First-principles data

[r²SCAN+rVV10 with HSE06 band edges] film of cobalt(0001) on lanthanum oxybromide (001): n-type Schottky barrier = 1.30 eV
[r²SCAN with HSE06 band edges] platinum deposited on gallium arsenide (100) (remark: this method failed a lab check: a barrier's change between two contacts on one III–V crystal; this method failed a lab check: a barrier's change between two nitrides or other such compounds on Si or Ge): n-type Schottky barrier = 0.86 eV, p-type Schottky barrier = 0.37 eV [measured: Pt on GaAs: Schottky barrier for electrons = 0.86 eV (300 K, n-type, vacuum-cleaved surface, photoelectric), Schottky barrier for holes = 0.48 eV (300 K, p-type)]